Calculated properties

The (111) face of elemental tin [Fm-3m] (5.6 Å slab) was studied in PET-OMat-S (machine-learned potential), where its surface energy σ equals 0.2 J m⁻². Experimentally, Sn (I41/amd) has a mean surface energy of 0.685 J/m² (in Sn vapour, wire stretching). The (001) face of caesium triiodide [Pnma] (10.5 Å slab) was studied in HSE06 hybrid DFT, where its ionization potential (IP) equals 6.8 eV.